First-principles data

| compound | symmetry | system | functional | remark | result | measured |
|---|---|---|---|---|---|---|
| InAlPSb | Pmm2 | -1.2% [001] uniaxial strain | PET-OMat-S (machine-learned potential) | without LO-TO splitting | ω_max(Γ) 352 cm^-1 | - |
| VMoSe4 | P2_1/m | fixed WMoSe4 cell | DFT (PBE) | - | net magnetic moment μ 0.14 μ_B/atom | - |
| Te (tellurium) | Pm-3m | - | MACE-MPA-0 (machine-learned potential) | - | bulk elastic modulus 42 GPa | Te (P3121): bulk modulus 23 GPa (298 K) |
| Cd8Se5Te3 | P3m1 | -2% (0001) biaxial strain | Stillinger-Weber (force field) | - | ΔE vs. the undeformed cell 7.242 meV per atom; average in-plane stress (tensile positive) -1.949 GPa | - |
| Ta3AlC2 MAX phase | - | +1% [0001] uniaxial strain | DFT (r2SCAN) | - | cell length a 3.084 Å; cell length c 19.39 Å; mass density 12.35 g/cc; average nearest-neighbor distance 2.309 Å; shortest Al nearest-neighbour distance 2.869 Å; d_max from Al to its first coordination shell 3.084 Å | unstrained Ta3AlC2 (P63/mmc): a = 3.09, c = 19.16 Å, density 12.2 g/cm³ (theoretical density from lattice parameters) |
| PdAgSn8 | C222 | - | revPBE | - | lowest ω_opt(Γ) (< 0 if imaginary) 28.18 cm^-1 | - |
| Zr3TiSe8 | Amm2 | - | DFT (PBE) | - | directional harmonic mean hole mass ⟨1/mh*⟩⁻¹ 0.272 m_0 | - |
| Zr3PtS8 | R-3m | - | GLLB-SC | - | me* 0.44 m_0 | - |
| Ti4NbN5 | R-3m | - | PET-OMat-S (machine-learned potential) | - | formation energy per atom -1.61 eV atom⁻¹ | - |
| Sr2Zn5Cd5 | P-6m2 | - | PET-OMat-S (machine-learned potential) | without LO-TO splitting | ω_max(Γ) 189 cm^-1 | - |
| WNb3Se7Te | P3m1 | +0.75% biaxial strain in the (0001) plane | PBE+D3(BJ) | - | V/N 21.7 Å^3/atom | - |
| AuCr2RuO4 | C2/m | - | DFT (PBE) | not the ground state | formation energy per atom -1.12 eV atom⁻¹ | - |